According to r2SCAN+U, manganese fluorosilicate in R-3 has an electrons per atom (filled shells, Mn 3d) of 5.1, a band centre from the valence band top (filled shells, Mn 3d) of -1.18 eV, an electrons per atom (filled shells, Si 3p) of 0.6, a band centre from the valence band top (filled shells, Si 3p) of -6.49 eV, an electrons per atom (filled shells, F 2p) of 5.7 and a band centre from the valence band top (filled shells, F 2p) of -4.22 eV.